Calculated properties

r2SCAN-D4//PBE0-D3(BJ) run on gas-phase reaction TaCl5 + HF → TaFCl4 + HCl (remark: not checked against measurements; the reactants first form a complex; the barrier from the reactants' complex may be much higher) finished: activation enthalpy at 298 K (one step, from separated reactants) = -17.0 kJ/mol
r2SCAN-D4//PBE0-D3(BJ) run on gas-phase reaction V(NEtMe)4 + HF → VF(NEtMe)3 + HNEtMe (remark: not checked against measurements; the reactants first form a complex; the barrier from the reactants' complex may be much higher) finished: activation enthalpy at 298 K (one step, from separated reactants) = -45.8 kJ/mol
ωB97M-V//PBE0-D3(BJ) in PySCF run on the gas-phase reaction HfCl3(NEt2) → HfCl3(NHEt) + C2H4 (remark: not checked against measurements) finished: activation enthalpy at 298 K (one step) = 323.3 kJ/mol
ωB97M-V//ωB97X-D3(BJ) run on gas-phase reaction HfCpCl3 + cyclo[OSiH2OSiH2] → Hf(OSiH2OSiH2(cyclo[CHCHCHCHCH]))Cl3, second reactant: a molecular model of a siloxane ring of two Si; surface modeled: silica (remark: not checked against measurements) finished: activation enthalpy at 298 K (from separated reactants, singlet path) = 66.0 kJ/mol
r2SCAN-D4//PBE0-D3(BJ) run on gas-phase reaction MoO2I2 + SiH4 → MoO2HI + SiH3I (remark: not checked against measurements) finished: activation enthalpy at 298 K (one step, from separated reactants) = 110.5 kJ/mol
PBE0-D3(BJ)//ωB97X-D3(BJ) run on gas-phase reaction CoCp(CO)2 + SiH(NH2)3 → CoH(CO)2 + Si(NH2)3(cyclo[CHCHCHCHCH]), second reactant: a molecular model of a hydride on nitride; surface modeled: silicon nitride (remark: not checked against measurements; the saddle lies below the separated products; another of the model's groups binds in the highest saddle, which may lie too low) finished: activation enthalpy at 298 K (from separated reactants, triplet path) = 111.7 kJ/mol
ωB97M-V//PBE0-D3(BJ) run on gas-phase reaction Cu(Me-amd)2 + H2O → Cu(OH)(Me-amd) + HMe-amd, Me-amd: N,N'-dimethylacetamidinato (remark: not checked against measurements; the saddle lies below the separated products; the reactants first form a complex; the barrier from the reactants' complex may be much higher) finished: activation enthalpy at 298 K (one step, from separated reactants) = -5.0 kJ/mol, Gibbs energy of activation at 298 K and 1 bar (one step, from separated reactants) = 43 kJ/mol, Gibbs energy of activation at 500 K and 1 bar (one step, from separated reactants) = 75 kJ/mol, Gibbs energy of activation at 700 K and 1 bar (one step, from separated reactants) = 107 kJ/mol
CCSD(T)//ωB97X-D3(BJ) run on the gas-phase silylation SiH2Cl2 + Si2H6 → SiH3SiHCl2 + SiH4 (remark: not checked against measurements) finished: activation enthalpy at 298 K (from separated reactants, singlet path) = 260.7 kJ/mol
ωB97M-V//PBE0-D3(BJ) run on the gas-phase reaction AlH2(dmap) → AlH(CH3N(CH3)CH2CH(CH2)O) + H2, dmap: 1-dimethylamino-2-propoxide (remark: this method missed its lab check on main-group barriers) finished: activation enthalpy at 298 K (one step) = 256.8 kJ/mol
r2SCAN-D4//PBE0-D3(BJ) run on gas-phase reaction BMe3 + H2S → BMe2(SH) + CH4 (remark: not checked against measurements; the barrier from the reactants' complex may be much higher) finished: activation enthalpy at 298 K (one step, from separated reactants) = 71.3 kJ/mol
CCSD(T)//PBE0-D3(BJ) run on gas-phase reaction Al(CH2CHCH2)(N(CH3)2)2 → Al(N(CH3)2) + CH3N(CH3)CH2CHCH2 (remark: the same calculation in ωB97M-V missed its lab check on main-group barriers; the saddle lies below the separated products) finished: activation enthalpy at 298 K (one step) = 176.7 kJ/mol
r2SCAN-D4//PBE0-D3(BJ) run on gas-phase reaction BH2F → BH + HF (remark: not checked against measurements; the saddle lies below the separated products) finished: activation enthalpy at 298 K (one step) = 477.0 kJ/mol
r2SCAN-D4//PBE0-D3(BJ) run on gas-phase reaction Bi(OiPr)3 → Bi(OH)(OiPr)2 + propene (remark: not checked against measurements) finished: activation enthalpy at 298 K (one step) = 223.0 kJ/mol
r2SCAN+rVV10//PBE0-D3(BJ) run on gas-phase reaction Al(CH3CH(CH2)CH3)2Cl → Al(CH3CH(CH2)CH3)(CH3)Cl + CH3CHCH2 (remark: the same calculation in ωB97M-V missed its lab check on main-group barriers) finished: activation enthalpy at 298 K (one step) = 125.3 kJ/mol
CCSD(T)//PBE0-D3(BJ) run on gas-phase reaction GeMe3(NHEt) → GeHMe3 + HN=CHMe (remark: not checked against measurements) finished: activation enthalpy at 298 K (one step) = 308.0 kJ/mol
ωB97M-V//ωB97X-D3(BJ) run on the gas-phase protolysis WH2Cp2 + HCOOH → WH2(HCOO)Cp + CpH (remark: this method missed its lab check on activation energies; the saddle lies below the separated products) finished: activation enthalpy at 298 K (from separated reactants, singlet path) = 134.7 kJ/mol
ωB97M(2)//PBE0-D3(BJ) run on gas-phase reaction Sc(NEtMe)3 + NH3 → Sc(NH2)(NEtMe)2 + HNEtMe (remark: not checked against measurements; the saddle lies below the separated products; the reactants first form a complex; the barrier from the reactants' complex may be much higher) finished: activation enthalpy at 298 K (one step, from separated reactants) = -58.3 kJ/mol
PBE0-D3(BJ) run on gas-phase reaction SiF3(O2CH) → SiHF3 + CO2 (remark: not checked against measurements) finished: activation enthalpy at 298 K (one step) = 218.5 kJ/mol, activation entropy at 298 K and 1 bar (one step) = -10 J/(mol K)
CCSD(T)//PBE0-D3(BJ) run on gas-phase reaction In(NEtMe)3 + H2O → In(NEtMe)2(OH) + HNEtMe (remark: not checked against measurements; the saddle lies below the separated products; the reactants first form a complex; the barrier from the reactants' complex may be much higher) finished: activation enthalpy at 298 K (one step, from separated reactants) = -48.7 kJ/mol
PBE0-D3(BJ)//ωB97X-D3(BJ) run on oxidative addition reaction Ru(CH2CHCHCH2)(CO)2 + Si2H6 → Ru(CH2CHCHCH2)(SiH3)2(CO)2 in the gas phase (remark: the same calculation in ωB97M-V missed its lab check on activation energies) finished: activation enthalpy at 298 K (from separated reactants, singlet path) = -30.2 kJ/mol
ωB97M-V//PBE0-D3(BJ) run on gas-phase reaction ZrCl3(NHEt) → ZrCl3(NH2) + C2H4 (remark: not checked against measurements) finished: activation enthalpy at 298 K (one step) = 308.4 kJ/mol, Gibbs energy of activation at 298 K and 1 bar (one step) = 308 kJ/mol, Gibbs energy of activation at 500 K and 1 bar (one step) = 306 kJ/mol, Gibbs energy of activation at 700 K and 1 bar (one step) = 304 kJ/mol
ωB97M-V//ωB97X-D3(BJ) run on gas-phase reaction HN(CH3)2 + cyclo[NHSiH2NHSiH2] → CH3N(CH3)SiH2NHSiH2NH2, second reactant: a molecular model of a silazane ring of two Si; surface modeled: silicon nitride (remark: not checked against measurements; a structure keeps a stray imaginary mode) finished: activation enthalpy at 298 K (from separated reactants, singlet path) = 33.2 kJ/mol
CCSD(T)//PBE0-D3(BJ) run on gas-phase reaction SiCl3(NEt2) → SiHCl3 + EtN=CHMe (remark: not checked against measurements) finished: activation enthalpy at 298 K (one step) = 292.8 kJ/mol
ωB97M-V//PBE0-D3(BJ) run on gas-phase reaction WCp2H2 + HF → WCpH2F + CpH (remark: not checked against measurements; the barrier from the reactants' complex may be much higher) finished: activation enthalpy at 298 K (one step, from separated reactants) = 157.1 kJ/mol, Gibbs energy of activation at 298 K and 1 bar (one step, from separated reactants) = 197 kJ/mol, Gibbs energy of activation at 500 K and 1 bar (one step, from separated reactants) = 225 kJ/mol, Gibbs energy of activation at 700 K and 1 bar (one step, from separated reactants) = 253 kJ/mol